{"formula": "rutile WO2", "sg": "P42/mnm", "xc": "SCAN+rVV10", "formation enthalpy [eV per atom]": -2.00, "measured": "WO2 (P21/c): formation enthalpy = -560.7 kJ/mol (298 K)"}
{"formula": "TaSi", "sg": "Pnma", "xc": "HSE06", "remark": "doubtful: it includes the strain energy of another functional's geometry", "formation enthalpy [eV per atom]": -0.47}
{"formula": "BaSrGaNbO6", "sg": "R-3m", "case": "2 + 2 superlattice", "xc": "SevenNet-0 (machine-learned potential)", "formation enthalpy [eV per atom]": -2.65}
{"formula": "KRbBr2F2", "sg": "Cmmm", "case": "1 + 1 superlattice", "xc": "HSE06", "formation enthalpy [eV per atom]": -1.88}
{"formula": "orthorhombic Mn2WReTa4", "sg": "Pmm2, orthorhombic", "xc": "r²SCAN", "formation enthalpy [eV per atom]": -0.18}
{"formula": "trigonal BiIn4", "sg": "P-3m1, trigonal", "xc": "vdW-DF3-opt2", "remark": "doubtful: it includes the strain energy of another functional's geometry", "formation enthalpy [eV per atom]": 0.02}
{"formula": "tetragonal FeMoTa2", "sg": "P4/mmm, tetragonal", "xc": "RPA@PBEsol", "remark": "doubtful: it includes the strain energy of another functional's geometry", "formation enthalpy [eV per atom]": -0.15}
{"formula": "hexagonal HgAgHf4N2", "sg": "P-6m2, hexagonal", "case": "1/1 superlattice", "xc": "r²SCAN", "formation enthalpy [eV per atom]": -1.00}